Computed values

LAK on r2SCAN+rVV10 geometries gives 2H-WSe2 (P63/mmc) with Cl on 6.25% of the Se sites (2.0×10²¹ cm⁻³) (bulk layered crystal, periodic array of neutral dopants, at the undoped r2SCAN+rVV10 lattice, no spin-orbit coupling) (remark: not checked against measurements) a share of the conduction band edge on Cl of 2.4 % and a spin splitting of the conduction band edge (minority minus majority) of 0.062 eV.